Computed values

r²SCAN+rVV10//rev-vdW-DF2 gives the bimolecular surface reaction of RuF5 and AlH2 adsorbates to RuF4 and AlH2F adsorbates on the (0001) face of ruthenium (remark: this method puts whole depositions too far uphill) a reaction energy at infinite separation of the adsorbed species of -2.29 eV.